## LiCdBO3 (space group P-6), neutral Cd vacancy, 36-atom cell
TASK results
total magnetic moment per cell: 1.957 Bohr magnetons
maximum local spin moment: 0.492 Bohr magnetons

## Mn₂FeGaC (space group P4/mmm, #123), neutral iron monovacancy (V_Fe), cell size N_atoms = 30
HSE results
density of electronic states g(E) within roughly 0.4 eV on either side of the Fermi level: 0.262 states/eV per atom
spin polarisation in the vicinity of the Fermi level: 1.45 %
total magnetic moment per cell: 52.44 Bohr magnetons
maximum local spin moment: 3.488 Bohr magnetons

## RhWO₅ (space group Pmma, #51)
r²SCAN results
ρ: 7.664 g/cm^3
mean nearest-neighbour distance: 1.901 Å
lattice parameter a: 6.834 Å
unit-cell edge length b: 3.766 Å
c lattice constant: 6.175 Å
average distance from W to its 5 nearest neighbors: 1.908 Å

## NiAuSn6 (space group C2/m)
r²SCAN results
cell volume per atom: 25.8 Å3/atom

## half-Heusler TiPtGe, sodium at the titanium position (Na_Ti), on 1 of 8 sublattice sites
rSCAN results
remark: doubtful: it includes the strain energy of another functional's geometry
substitutional energy: 3.30 eV

## Sr2Pd2Bi3, (100) film, about 11 Å thick (on the ordered crystal's own axes), with As for the outermost Bi
TM results
work function φ: 2.97 eV

## CdHg₂Zn₂Se₅ (space group Imm2, #44), (100) slab, t_film = 4.2 Å
SG4 results
electron affinity: 3.75 eV

## TeSe2 (space group R-3m), sheet, 5 layers
HSE06+D3 results
theoretical direct band gap: 0.698 eV